a-InGaZnO4 (cooling rate 3 K/ps), In atom (bonded to 5 O; 3.98 Å from the defect) at an O vacancy (charge 0; the missing O was bonded to 2 In, 1 Ga and 1 Zn; nearest metals Zn at 1.5 Å, In at 1.9 Å, Ga at 2.1 Å, In at 3.0 Å and Ga at 3.6 Å)
functional: HSE06 on r²SCAN geometries
remark: such values missed their lab check, which had only other elements; a learned potential made the glass; includes a lasting rearrangement of the glass
C_Q(¹¹⁵In): 357 MHz